First-principles data

At the PBEsol+D3(BJ) level, a sheet of SnZnSe2 (remark: doubtful) shows a VBM depth below vacuum of 5.4 eV.
At the PBE+U level, a two-dimensional crystal of ZnCdF4 shows a VBM depth below vacuum of 9.0 eV.
According to r2SCAN, a two-dimensional crystal of BiSbI6 has a VBM depth below vacuum of 6.6 eV.
At the HSE06 level, a two-dimensional crystal of Sn2TiS3Se3 (remark: doubtful) shows a VBM depth below vacuum of 6.6 eV.
According to r2SCAN, a two-dimensional crystal of Sn4S5Se3 (remark: doubtful) has a VBM depth below vacuum of 6.4 eV.
At the PBEsol level, a sheet of BiScSeTe2 (+1.2% uniaxial strain along a shortest lattice vector) shows a VBM depth below vacuum of 5.4 eV.
According to PBEsol, a two-dimensional crystal of Sc2Se2Te (remark: doubtful) has a VBM depth below vacuum of 5.4 eV.
According to PBEsol, a two-dimensional crystal of HfSTe (+3.6% biaxial strain in its plane) (remark: doubtful) has a VBM depth below vacuum of 4.7 eV.
At the PBEsol+SOC level, a two-dimensional crystal of SnSiS2Se2 (+1.2% biaxial strain in its plane) (remark: doubtful) shows a VBM depth below vacuum of 5.8 eV.
According to PBE, a sheet of GeBiSbS4 (remark: doubtful) has a VBM depth below vacuum of 5.9 eV.
According to HSE06, a two-dimensional crystal of Sn2TiSe6 (remark: doubtful: the result may owe much to the strain of another method's geometry) has a VBM depth below vacuum of 6.0 eV.
At the SCAN level, a two-dimensional crystal of indium monoselenide shows a VBM depth below vacuum of 6.2 eV.
According to PBE, a two-dimensional crystal of ReNbS3Se (remark: doubtful) has a VBM depth below vacuum of 5.7 eV.
At the PBEsol level, a two-dimensional crystal of germanium monoselenide (-3% biaxial strain in its plane) (remark: doubtful: the k-points may have missed a band edge, or a crossing of bands) shows a VBM depth below vacuum of 3.8 eV.
According to r2SCAN, a two-dimensional crystal of Sb2SeTe2 (+3% uniaxial strain along a shortest lattice vector, other dimensions held) has a VBM depth below vacuum of 5.2 eV.
According to r2SCAN, a two-dimensional crystal of MoSeTe has a VBM depth below vacuum of 5.2 eV.
At the RPBE level, a sheet of GeSb2Se2Te2 (remark: doubtful) shows a VBM depth below vacuum of 4.6 eV.
At the PBE level, a two-dimensional crystal of Sn2TiZrS8 (+1.5% biaxial strain in its plane) shows a VBM depth below vacuum of 7.0 eV.
At the r2SCAN level, a two-dimensional crystal of MoW2S6 (+4.8% uniaxial strain along a shortest lattice vector) shows a VBM depth below vacuum of 5.9 eV.
At the PBEsol level, a sheet of SnPtTe4 (+3.6% biaxial strain in its plane) shows a VBM depth below vacuum of 5.0 eV.
At the RPBE+D3 level, a two-dimensional crystal of BiSbTe3 shows a VBM depth below vacuum of 5.1 eV.
According to PBEsol, a two-dimensional crystal of WSSe (+2.4% biaxial strain in its plane) (remark: doubtful) has a VBM depth below vacuum of 5.7 eV.
At the optB88-vdW level, a two-dimensional crystal of Bi5SbSe9 shows a VBM depth below vacuum of 6.0 eV.
According to r2SCAN, a two-dimensional crystal of SnSSe (remark: doubtful) has a VBM depth below vacuum of 6.7 eV.
At the PBEsol level, a two-dimensional crystal of Bi2SeTe2 (remark: doubtful) shows a VBM depth below vacuum of 5.9 eV.
At the r2SCAN level, a two-dimensional crystal of BaSiCS (on the lattice of PbSiCS) (remark: doubtful) shows a VBM depth below vacuum of 4.9 eV.
According to HSEsol, a sheet of CrI3 has a VBM depth below vacuum of 6.6 eV.
At the HSE06@PBE level, a two-dimensional crystal of MoWSe4 shows a VBM depth below vacuum of 5.3 eV.
According to PBE, a two-dimensional crystal of tungsten telluride (-0.8% uniaxial strain in its plane, at right angles to a shortest lattice vector) has a VBM depth below vacuum of 4.7 eV.
At the PBE0@PBE level, a sheet of CdBr2 shows a VBM depth below vacuum of 8.5 eV.
According to vdW-DF2, a sheet of SnO2 has a VBM depth below vacuum of 8.6 eV.
At the PBEsol level, a two-dimensional crystal of Bi6SSe4Te4 (remark: doubtful) shows a VBM depth below vacuum of 5.7 eV.